Computed values

According to DFT-r2SCAN, interstitial O (Oᵢ) in TaSi₂ (tantalum disilicide) (space group P6₂22) (most stable site, O next to 2 Si) has a shortest O-Si distance of 1.68 Å and a distance of O from the nearest ideal Si site of 1.28 Å.